Calculated properties

the elementary step *HCl → *Cl + *H on the Al-terminated (001) surface of θ-phase CuAl2 was studied in rev-vdW-DF2, where its Cl-H distance in the transition state (breaking bond) equals 1.43 Å, its magnitude of the transition state's imaginary frequency (rigid slab) equals 140 cm-1, its net Bader charge on the adsorbate in the transition state equals -0.33 e and its zero-point correction to the forward barrier equals -0.05 eV.